When NaHoTe2 in R-3m is calculated with r²SCAN+rVV10 (remark: 4f moments left out), the net spin moment is 0.00 Bohr magnetons per atom. When TaW2ReS8 in Cmcm is calculated with HSE06+D3, the calculated energy band gap is 1.03 eV. We ran r²SCAN+rVV10 on Ac2O2Te in I4/mmm and found that its net spin moment is 0.00 Bohr magnetons per atom. When Na4Tl4Al6Si6O24BrF in P23 is calculated with r²SCAN, the net spin moment is 0.00 Bohr magnetons per atom.